First-principles data

Task: estimate the r²SCAN+rVV10 result for a shorted capacitor of tetragonal (P4mm) BaTiO3 (001) on SrO-ended SrRuO3(001) and under Ir(001) (17 cation planes thick, ending in TiO2, cubic perovskite SrRuO3 and fcc Ir strained to fit the film, abrupt single-domain model, polarized away from the top interface, reached by spontaneous reversal from the opposite polarity, planes counted from the interface that the polarization points away from) (remark: not checked against measurements).
Answer: mean cation Bader charge in cation plane 13 2.29 e, mean cation Bader charge in cation plane 14 1.56 e, mean cation Bader charge in cation plane 15 2.29 e, mean cation Bader charge in cation plane 16 1.56 e and mean cation Bader charge in cation plane 17 2.28 e

Q: What does r²SCAN+rVV10 give for a shorted capacitor of tetragonal (P4mm) BaTiO3 (001) between V(001) electrodes (17 cation planes thick, ending in BaO, bcc V strained to fit the film, started as one domain, polarity named as it started, planes counted from the interface that the polarization points away from) (remark: not checked against measurements; the electrode is strained by up to 5.9%; the film split into two opposed domains, so its polarization and field are only means)?
A: The mean cation Bader charge in cation plane 13 is 1.56 e, the mean cation Bader charge in cation plane 14 is 2.25 e, the mean cation Bader charge in cation plane 15 is 1.56 e, the mean cation Bader charge in cation plane 16 is 2.21 e and the mean cation Bader charge in cation plane 17 is 1.43 e.

Q: What does r²SCAN+rVV10 give for a shorted ferroelectric capacitor with P4mm KNbO3(001) meeting the terminal Ir plane of IrAl(001) at both interfaces (16 cation planes thick, ending in NbO2 below and KO above, CsCl-type IrAl strained to fit the film, abrupt single-domain model, polarized toward the top interface, reached by spontaneous reversal from the opposite polarity, planes counted from the interface that the polarization points away from) (remark: not checked against measurements; the electrode is strained by up to 6.1%)?
A: The mean cation Bader charge in cation plane 13 is 2.85 e, the mean cation Bader charge in cation plane 14 is 0.83 e, the mean cation Bader charge in cation plane 15 is 2.79 e and the mean cation Bader charge in cation plane 16 is 0.78 e.